Q: What does HSE06 give for monoclinic Cr<sub>5</sub>Te<sub>8</sub>?
A: The theoretical E<sub>gap</sub> is 0.00 eV.

Q: What does r2SCAN give for hexagonal InGaO3 (P63/mmc)?
A: The ⟨V<sub>Bader</sub>⟩(In) is 11.4 Å³, the ⟨V<sub>Bader</sub>⟩(Ga) is 8.0 Å³ and the ⟨V<sub>Bader</sub>⟩(O) is 12.7 Å³.

Task: estimate the r2SCAN result for Al<sub>4</sub>Co<sub>5</sub>W (P4/mmm).
Answer: net magnetization 0.00 μ_B/atom

Task: estimate the r2SCAN+U result for In<sub>2</sub>NiPbO<sub>6</sub> (R3).
Answer: energy offset ΔE to the next same-spin valence band 0.00 eV

Task: estimate the r2SCAN shifted to the HSE06 gap result for ZnBaF<sub>4</sub> (Cmc2<sub>1</sub>).
Answer: index of refraction along a at a wavelength of 589 nm 1.54, refractive index n<sub>b</sub> at 589 nm 1.52 and n (E ∥ c, λ = 589 nm) 1.53
Experimentally, it has a refractive index of 1.49 (at 1060 nm, least principal value) and a refractive index of 1.517 (at 530 nm, along c).

Task: estimate the r2SCAN+U result for In2Cr3O8 (C2/m).
Answer: O 2p electron count per atom (filled states) 4.9 and occupied O 2p band centre relative to E<sub>F</sub> -3.59 eV

Q: What does r2SCAN give for GaZn<sub>2</sub>Ni<sub>3</sub> (P4/mmm)?
A: The V<sub>zz</sub>(Zn) is -0.99 ×10²¹ V/m², the asymmetry parameter η of the Zn EFG tensor is 0.00, the magnitude of e²qQ/h at the Zn site is 2.91 MHz, the frequency of the uppermost Zn NQR line is 0.873 MHz, the V<sub>zz</sub>(Ga) is -2.68 ×10²¹ V/m² and the asymmetry parameter η of the Ga EFG tensor is 0.00.

Task: estimate the r2SCAN result for MgCa<sub>2</sub>SbO<sub>6</sub> (P2<sub>1</sub>/c).
Answer: stiffness coefficient c<sub>46</sub> 2.7 GPa

Q: What does r2SCAN give for Cu<sub>2</sub>Ba<sub>2</sub>F<sub>7</sub> (P-1)?
A: The effective mass of electrons at an angle of 16° to [1−11] is 18 mₑ and the effective mass of electrons at an angle of 7° to [111] is 30 mₑ.

Task: estimate the r2SCAN result for RuMg<sub>2</sub>Er<sub>2</sub> (I4/mmm).
Answer: modulus of rigidity 33.8 GPa, Young's modulus E 85.0 GPa, Poisson ratio 0.26, ρ<sub>calc</sub> 6.97 g cm⁻³, bulk modulus (K) 53.9 GPa and universal elastic anisotropy index 1.5

Task: estimate the r2SCAN+U result for FeAcPoO<sub>6</sub> (P-31c).
Answer: theoretical minimum direct energy gap 1.67 eV and theoretical band gap with SOC 1.60 eV

Q: What does r2SCAN give for Y4Rh3Cu (P4/mmm)?
A: The ρλ along the worst axis is 12.8 ×10⁻¹⁶ Ω m².

Task: estimate the r2SCAN result for Rh<sub>5</sub>CoMo<sub>2</sub> (Amm2).
Answer: N(E<sub>F</sub>) 0.70 per eV per atom

Q: What does r2SCAN give for InAg<sub>3</sub>Cl<sub>6</sub> (P2<sub>1</sub>/c)?
A: The hull distance is 12 meV/atom, the atomisation energy per atom is 2.81 eV/atom and the ρ<sub>calc</sub> is 4.68 g cm⁻³.

Task: estimate the r2SCAN shifted to the HSE06 gap result for Au<sub>2</sub>AgO<sub>4</sub> (I4<sub>1</sub>/a).
Answer: long-wavelength index of refraction 3.07, ε<sub>∞</sub> 9.42, RI at 589 nm 4.75, double refraction at long wavelengths 0.151, optical anisotropy Δn (589 nm) 1.237 and direct absorption onset at α = 1 μm⁻¹ 1.69 eV

Task: estimate the r2SCAN result for NdB<sub>4</sub> (P4/mbm) (remark: 4f levels left out).
Answer: theoretical E<sub>gap</sub> 0.00 eV

Task: estimate the r2SCAN+U result for blödite-type Na<sub>2</sub>Ni(SO<sub>4</sub>)<sub>2</sub>·4H<sub>2</sub>O.
Answer: a-axis hole mass m<sub>h</sub>,a 9.5 mₑ and m<sub>h</sub>* along b 12 mₑ

Q: What does r2SCAN give for Ta<sub>3</sub>Ti<sub>3</sub>Si<sub>4</sub> (Amm2)?
A: The first-neighbor distance r(Si–Si) is 2.37 Å, the NN Ti–Si separation is 2.55 Å and the NN Ta–Si separation is 2.59 Å.

Task: estimate the r2SCAN result for Ru<sub>3</sub>La<sub>2</sub> (Cmce).
Answer: cell volume per atom 22.0 Å3/atom

Task: estimate the r2SCAN + SOC result for AlCsP<sub>2</sub>Se<sub>6</sub>S (C2).
Answer: r2SCAN+SOC band gap 1.92 eV

Task: estimate the r2SCAN result for WPt9Al2 (P4/mmm).
Answer: ΔE<sub>f</sub> -0.56 eV/atom

Q: What does r2SCAN give for Pd<sub>6</sub>VHf (P4/mmm)?
A: The ⟨V<sub>Bader</sub>⟩(Hf) is 12.3 Å³, the ⟨V<sub>Bader</sub>⟩(V) is 10.5 Å³ and the ⟨V<sub>Bader</sub>⟩(Pd) is 16.5 Å³.

Task: estimate the r2SCAN result for ZnCa<sub>2</sub>Ba<sub>2</sub> (I4/mmm).
Answer: width of the hyperbolic frequency range 0.00 eV and mean imaginary part of the interband dielectric function from 800 to 2500 nm 29

Task: estimate the r2SCAN shifted to the HSE06 gap result for Nb<sub>2</sub>Li<sub>8</sub>O<sub>9</sub> (P-1).
Answer: principal refractive index at 589 nm (axis inclined 7° to c) 1.95, refractive index at 589 nm for light polarized at 10° to a 1.97 and refractive index at 589 nm nearly normal to the ac plane 1.98

Task: estimate the r2SCAN+rVV10 result for TmHoRb<sub>2</sub>S<sub>4</sub> (P2/m).
Answer: cell volume per atom 26.3 Å3/atom

Q: What does r2SCAN give for Ga<sub>3</sub>Au<sub>2</sub>Mg<sub>4</sub> (P-1)?
A: The R(450 nm) is 73 %, the R(550 nm) is 73 %, the R(633 nm) is 72 % and the R(650 nm) is 72 %.

Q: What does r2SCAN give for NpAcK<sub>2</sub>O<sub>6</sub> (P2<sub>1</sub>/c)?
A: The theoretical E<sub>gap</sub> is 1.30 eV.

Q: What does r2SCAN give for Ga<sub>8</sub>Ni<sub>4</sub>Y (I4/mmm)?
A: The mean imaginary part of the interband dielectric function from 800 to 2500 nm is 36.

Q: What does r2SCAN give for Cu<sub>6</sub>As (R-3m)?
A: The Cu 3d PDOS at E<sub>F</sub> (states/eV/Cu atom) is 0.090, the As 4s PDOS at E<sub>F</sub> (states/eV/As atom) is 0.035 and the As 4p PDOS at E<sub>F</sub> (states/eV/As atom) is 0.41.

Q: What does r2SCAN give for GaRuSc<sub>2</sub> (P4/mmm)?
A: The magnitude of e²qQ/h at the Ru site is 68.9 MHz, the frequency of the uppermost Ru NQR line is 20.7 MHz, the V<sub>zz</sub>(Ga) is -1.15 ×10²¹ V/m², the asymmetry parameter η of the Ga EFG tensor is 0.00, the magnitude of e²qQ/h at the Ga site is 4.76 MHz and the frequency of the uppermost Ga NQR line is 2.38 MHz.

Task: estimate the r2SCAN result for Ra<sub>2</sub>MgB<sub>2</sub>O<sub>6</sub> (R-3m).
Answer: linear pressure coefficient of E<sub>g</sub> 112 meV/GPa, theoretical dE_g/d ln V -8.79 eV, theoretical logarithmic volume derivative of the minimum direct bandgap -8.79 eV and bulk modulus (K) 78.8 GPa

Q: What does r2SCAN give for Ti5C4N (R-3m)?
A: The R(450 nm) is 45 %, the R(550 nm) is 46 %, the R(633 nm) is 46 % and the R(650 nm) is 45 %.